| Formula | System | Functional | Remark | Result |
|---|---|---|---|---|
| β-Si3N4(0001) with 6.0 NH2 and 6.0 NH per nm² | band of the antisymmetric Si-N stretch of NH bonded to two Si (one mode per cell) at the reacting site before the step N-H* + MoCl5 → N-MoCl4* + HCl, 1.5 nm² cell | DFT (PBEsol) | not checked against measurements; less sure, as it couples to atoms that were held; rough, from few k-points | integrated IR absorption intensity per cell, summed over both in-plane polarisations 520 km/mol |
| α-cristobalite SiO2(101) with 4.9 single silanols per nm² | band of the Mo-O stretch of OH bonded to Mo (mixed with the motion of the slab's own bonds; one mode per cell) at the reacting site after the step O-MoCl4* + H2O → O-MoCl3(OH)* + HCl (earlier: MoCl5 binds at O-H and loses Cl as HCl), 1.6 nm² cell | DFT (PBEsol) | not checked against measurements; the product may have lower forms; less sure, as it couples to atoms that were held | infrared intensity I⊥ (per cell, field perpendicular to the surface plane) 19 km/mol |